Simulation summary

## bare W(110) surface, reaction [C4H9S]* + Zr(NMe2)4 → NMe2* + [C4H9S]Zr(NMe2)3 (Zr(NMe2)4 = tetrakis(dimethylamido)zirconium) at a full inhibitor layer of butanethiol (bound by BuSH → C4H9S* + ½ H2; 6.1 per nm²), in-plane cell area 1.48 nm²
rev-vdW-DF2//r2SCAN+rVV10 results
remark: not checked against measurements; an inhibitor lifts off the surface, over an unknown barrier; from a constrained structure, not a true saddle
ΔE$_{TS}$ (vs. separated reactants): 7.79 eV
activation energy from the adsorbed state: 8.21 eV

## OH-terminated amorphous SiO$_2$ (4.1 OH nm⁻²), reaction O-H* + Ru(tmm)(CO)3 → O-Ru(CO)3(tmm·H)* (Ru(tmm)(CO)3 = tricarbonyl(trimethylenemethane)ruthenium) at a full inhibitor layer of benzoic acid (bound by PhCOOH + OH* → C7H5O2* + H2O; 3.4 per nm²), less one molecule per cell,, in-plane cell area 1.45 nm²
optB88-vdW//r2SCAN+rVV10 results
remark: not checked against measurements; one patch of a glass that a learned potential made; the slab has a lower form
ΔE$_{TS}$ (vs. separated reactants): 0.90 eV
activation energy from the adsorbed state: 1.98 eV
ΔE$_{TS}$, inhibited minus uninhibited surface, each at its best site: 1.00 eV
ΔE$_{rxn}$ (separated reactants → adsorbed products): 0.27 eV

## OH-terminated amorphous HfO$_2$ (6.7 OH nm⁻²), reaction O-H* + Hf(MeCp)2Me(OMe) → O-Hf(MeCp)2Me* + MeOH (Hf(MeCp)2Me(OMe) = methoxo(methyl)bis(methylcyclopentadienyl)hafnium) at a full inhibitor layer of ethanol (bound by EtOH + OH* → C2H5O* + H2O; 5.9 per nm²), less one molecule per cell,, in-plane cell area 1.19 nm²
HSE06-D3(BJ)//r2SCAN+rVV10 results
remark: not checked against measurements; a spectator ligand has slipped on or left its metal; one patch of a glass that a learned potential made
ΔE$_{TS}$ (vs. separated reactants): 1.77 eV
activation energy from the adsorbed state: 2.81 eV
ΔE$_{TS}$, inhibited minus uninhibited surface, each at its best site: 2.62 eV
ΔE$_{rxn}$ (separated reactants → adsorbed products): 1.74 eV
reaction energy between isolated reactants and isolated products: 1.89 eV

## clean (100)-oriented TiN surface, reaction [C4H9S]* + MoO2(acac)2 → acac* + [C4H9S]MoO2(acac) (MoO2(acac)2 = bis(acetylacetonato)dioxomolybdenum) at a full inhibitor layer of butanethiol (bound by BuSH → C4H9S* + ½ H2; 5.6 per nm²), less one molecule per cell,, in-plane cell area 1.78 nm²
rev-vdW-DF2//r2SCAN+rVV10 results
remark: not checked against measurements; a higher saddle may lie on the way; a structure isn't fully relaxed; from a constrained structure, not a true saddle; the reference layer relaxed to a lower form
ΔE$_{TS}$ (vs. separated reactants): 3.11 eV

## NH$_2$/NH-terminated amorphous Si$_3$N$_4$ (4.3 NH$_2$/nm², 4.3 NH/nm²), reaction N-H* + Ru(EtCp)2 → N-Ru(EtCp)* + EtCpH (Ru(EtCp)2 = bis(ethylcyclopentadienyl)ruthenium) at a full inhibitor layer of (3-aminopropyl)triethoxysilane (bound by APTES → SiC9H22NO3* + H*; 1.7 per nm²), less one molecule per cell,, in-plane cell area 1.16 nm²
ωB97M-V//r2SCAN+rVV10 results
remark: not checked against measurements; an unconfirmed saddle; its edge-sharing tetrahedra may be unusually reactive; one patch of a glass that a learned potential made; the slab has a lower form
ΔE$_{TS}$ (vs. separated reactants): 1.70 eV
activation energy from the adsorbed state: 3.09 eV
ΔE$_{TS}$, inhibited minus uninhibited surface, each at its best site: -0.29 eV

## bare Ir(111), reaction MoF6 → MoF5* + F*, 1.02 nm² cell
RPBE//r2SCAN+rVV10 results
remark: r2SCAN+rVV10 missed its lab check on barriers; a higher saddle may lie on the way; the saddle may be that of another motion
ΔE$_{TS}$ (vs. separated reactants): 1.29 eV

## bare Cu(111) surface, reaction [C4H9S]* + Si(NCO)4 → NCO* + [C4H9S]Si(NCO)3 at a full inhibitor layer of butanethiol (bound by BuSH → C4H9S* + ½ H2; 6.1 per nm²), less one molecule per cell,, in-plane cell area 1.48 nm²
r2SCAN+rVV10 results
remark: not checked against measurements
ΔE$_{TS}$ (vs. separated reactants): 1.33 eV
activation energy from the adsorbed state: 2.09 eV
ΔE$_{rxn}$ (separated reactants → adsorbed products): 0.15 eV
reaction energy between isolated reactants and isolated products: 0.96 eV

## bare Ru(0001), reaction [C9H15N2]* + Hf(NMe2)4 → NMe2* + [C9H15N2]Hf(NMe2)3* (Hf(NMe2)4 = tetrakis(dimethylamido)hafnium) at a full inhibitor layer of 1,3-diisopropylimidazol-2-ylidene (bound by IiPr → C9H15N2* + ½ H2; 1.9 per nm²), 1.57 nm² cell
rev-vdW-DF2//r2SCAN+rVV10 results
remark: not checked against measurements; from a constrained structure, not a true saddle
ΔE$_{TS}$ (vs. separated reactants): 3.73 eV
activation energy from the adsorbed state: 4.37 eV

## Si$_{0.5}$Ge$_{0.5}$(100) with OH on each dimer's Si and H on its Ge, on alternate sides of the row, reaction O-[C3H9Si]* + MoCl5 → O-MoCl4* + [C3H9Si]Cl at a full inhibitor layer of (dimethylamino)trimethylsilane (bound by SiMe3(NMe2) + H* → SiC3H9* + C2H7N; 3.3 per nm²), in-plane cell area 1.22 nm²
r2SCAN+rVV10 results
remark: not checked against measurements; a higher saddle may lie on the way; an electron may have moved between the precursor and the surface; from a constrained structure, not a true saddle; one random arrangement of the alloy
ΔE$_{TS}$ (vs. separated reactants): 3.06 eV
activation energy from the adsorbed state: 3.81 eV

## amorphous MoO$_3$, OH coverage 4.1 nm⁻² (native MoOx model), reaction O-H* + MoO2Cl2 → O-MoO2Cl* + HCl at a full inhibitor layer of ethanol (bound by EtOH + OH* → C2H5O* + H2O; 3.4 per nm²), in-plane cell area 1.46 nm²
rev-vdW-DF2//r2SCAN+rVV10 results
remark: not checked against measurements; from a constrained structure, not a true saddle; one patch of a glass that a learned potential made
ΔE$_{TS}$ (vs. separated reactants): 0.24 eV
activation energy from the adsorbed state: 0.88 eV
ΔE$_{TS}$, inhibited minus uninhibited surface, each at its best site: 0.07 eV

## bare Mo(110) surface, reaction Ru(cymene)(chd) → Ru(cymene)* + chd* (Ru(cymene)(chd) = (1,3-cyclohexadiene)(p-cymene)ruthenium), in-plane cell area 1.12 nm²
RPBE//r2SCAN+rVV10 results
remark: r2SCAN+rVV10 missed its lab check on barriers; a higher saddle may lie on the way; crowded by its periodic images
ΔE$_{TS}$ (vs. separated reactants): 0.83 eV